Rb3MnO4 [C2] by r2SCAN+U shifted to the HSE06 gap → refractive index (589 nm, nearly ⊥ ab plane) 1.76, index of refraction at 5° to the a-axis for a wavelength of 589 nm 1.77, index of refraction for b-polarized light (589 nm) 1.77
VCrRbS3 [P2_1/m, #11] by r2SCAN shifted to the HSE06 gap → nc(589 nm) 1.93, index of refraction for b-polarized light (589 nm) 2.02, refractive index along a* (λ = 589 nm) 2.54
WTlOCl4 [C2/m, #12] by r2SCAN+U+rVV10 shifted to the HSE06 gap → refractive index along a* (λ = 589 nm) 2.41, nc(589 nm) 2.59, index of refraction for b-polarized light (589 nm) 2.62
AmBr2F [Cm] by r2SCAN+rVV10 shifted to the HSE06 gap → index of refraction for a-polarized light (589 nm) 1.97, index of refraction for b-polarized light (589 nm) 2.02, refractive index at 589 nm normal to the ab plane 2.05
VPbNaCl6 [P312, #149] by r2SCAN+U+rVV10 shifted to the HSE06 gap → index of refraction at 589 nm for light polarized perpendicular to the c-axis 1.96, nc(589 nm) 1.97
TiV3O9 [Cc] by r2SCAN+U shifted to the HSE06 gap → index of refraction at 14° to the a-axis for a wavelength of 589 nm 2.52, index of refraction for b-polarized light (589 nm) 3.11, index of refraction at 589 nm for light polarized 23° from the c-axis 3.13
Sr2AsI [R-3m] by r2SCAN+rVV10 shifted to the HSE06 gap → index of refraction at 589 nm for light polarized perpendicular to the c-axis 2.66, nc(589 nm) 2.58
tin(II) oxysulfate (Sn2O(SO4)) [P-42_1c, #114] by r2SCAN shifted to the HSE06 gap → index of refraction at 589 nm for light polarized perpendicular to the c-axis 1.95, nc(589 nm) 1.94
KLuO2 [R-3m] by r2SCAN shifted to the HSE06 gap → index of refraction at 589 nm for light polarized perpendicular to the c-axis 1.88, nc(589 nm) 1.81
clinopyroxene zinc metasilicate [C2/c, #15] by r2SCAN shifted to the HSE06 gap → index of refraction at 4° to the a-axis for a wavelength of 589 nm 1.69, index of refraction for b-polarized light (589 nm) 1.70, refractive index (589 nm, nearly ⊥ ab plane) 1.73; vs experiment: ZnSiO3 (amorphous): refractive index = 1.65 (at 589 nm)
NbCoRbSe3 [P2_1/m, #11] by r2SCAN shifted to the HSE06 gap → index of refraction for b-polarized light (589 nm) 3.20, index of refraction at 22° to the a-axis for a wavelength of 589 nm 2.67, index of refraction at 589 nm for light polarized 48° from the c-axis 3.91
TlNi2SbO6 [R3] by r2SCAN+U shifted to the HSE06 gap → index of refraction at 589 nm for light polarized perpendicular to the c-axis 2.37, nc(589 nm) 2.29
AgNa5O4 [C2/m, #12] by r2SCAN shifted to the HSE06 gap → index of refraction at 34° to the a-axis for a wavelength of 589 nm 1.70, index of refraction for b-polarized light (589 nm) 2.16, index of refraction at 589 nm for light polarized 53° from the c-axis 2.20
Li2CaCeTe4 [P2/m] by r2SCAN shifted to the HSE06 gap + spin-orbit coupling → index of refraction for b-polarized light (589 nm) 3.44, index of refraction at 589 nm for light polarized 49° from the c-axis 3.41, index of refraction at 29° to the a-axis for a wavelength of 589 nm 3.80
CrBa2S4 [Pnma, #62] by r2SCAN+rVV10 shifted to the HSE06 gap → index of refraction for a-polarized light (589 nm) 2.96, index of refraction for b-polarized light (589 nm) 2.41, nc(589 nm) 2.70
C12H6KN4O2S [P2_1/m, #11] by r2SCAN+rVV10 shifted to the HSE06 gap → index of refraction for b-polarized light (589 nm) 1.63, index of refraction at 42° to the a-axis for a wavelength of 589 nm 2.31, index of refraction at 589 nm for light polarized 23° from the c-axis 2.42
Ga2Ca3N4 [C2/m, #12] by r2SCAN shifted to the HSE06 gap → index of refraction at 589 nm for light polarized 16° from the c-axis 2.32, index of refraction for b-polarized light (589 nm) 2.47, index of refraction at 57° to the a-axis for a wavelength of 589 nm 2.61
Hf2ON2 [I4/mmm] by r2SCAN shifted to the HSE06 gap → index of refraction at 589 nm for light polarized perpendicular to the c-axis 2.37, nc(589 nm) 2.05
PuHgTl2Cl6 [R3, #146] by r2SCAN+rVV10 shifted to the HSE06 gap → index of refraction at 589 nm for light polarized perpendicular to the c-axis 2.00, nc(589 nm) 2.17
sodium carbide (Na2C2) [I4_1/acd, #142] by r2SCAN shifted to the HSE06 gap → index of refraction at 589 nm for light polarized perpendicular to the c-axis 1.69, nc(589 nm) 1.58
Cs2ReI2Br4 [I4/mmm] by r2SCAN+rVV10 shifted to the HSE06 gap → index of refraction at 589 nm for light polarized perpendicular to the c-axis 2.14, nc(589 nm) 2.31
Fr3Ag3Bi2 [R-3m] by r2SCAN+rVV10 shifted to the HSE06 gap → index of refraction at 589 nm for light polarized perpendicular to the c-axis 4.05, nc(589 nm) 4.45
PdC10N2H10Cl4 [C2/m, #12] by r2SCAN+rVV10 shifted to the HSE06 gap → index of refraction at 9° to the a-axis for a wavelength of 589 nm 1.68, index of refraction for b-polarized light (589 nm) 2.13, refractive index (589 nm, nearly ⊥ ab plane) 2.21
CoFeAlO4 [P41] by r2SCAN+U shifted to the HSE06 gap → index of refraction at 589 nm for light polarized perpendicular to the c-axis 2.17, nc(589 nm) 2.16
OII-hafnium oxide by r2SCAN shifted to the HSE06 gap → index of refraction for a-polarized light (589 nm) 2.27, index of refraction for b-polarized light (589 nm) 2.24, nc(589 nm) 2.27; vs experiment: HfO2 (phase not stated): refractive index = 1.95 (infrared)
C4H6O6Zn [P2_1/c, #14] by r2SCAN+rVV10 shifted to the HSE06 gap → index of refraction at 30° to the a-axis for a wavelength of 589 nm 1.64, index of refraction for b-polarized light (589 nm) 1.81, index of refraction at 589 nm for light polarized 24° from the c-axis 1.82
C6H4F3N [P212121] by r2SCAN+rVV10 shifted to the HSE06 gap → index of refraction for a-polarized light (589 nm) 1.55, index of refraction for b-polarized light (589 nm) 1.76, nc(589 nm) 1.90
CuRa2O2Br [R-3m, #166] by r2SCAN+rVV10 shifted to the HSE06 gap → index of refraction at 589 nm for light polarized perpendicular to the c-axis 1.93, nc(589 nm) 1.87
Na2SeI6 [R-3, #148] by r2SCAN+rVV10 shifted to the HSE06 gap → index of refraction at 589 nm for light polarized perpendicular to the c-axis 3.49, nc(589 nm) 3.78
Rh2SrO6 [P-31m, #162] by r2SCAN shifted to the HSE06 gap → index of refraction at 589 nm for light polarized perpendicular to the c-axis 2.54, nc(589 nm) 2.18
Na2SbB3O8 [P21/c] by r2SCAN shifted to the HSE06 gap → index of refraction at 589 nm for light polarized 4° from the c-axis 1.61, index of refraction for b-polarized light (589 nm) 1.64, index of refraction at 589 nm approximately perpendicular to the bc-plane 1.67
TmEr2Na3O6 [C2/m, #12] by r2SCAN shifted to the HSE06 gap → refractive index at 589 nm normal to the ab plane 1.76, index of refraction for b-polarized light (589 nm) 1.86, index of refraction for a-polarized light (589 nm) 1.86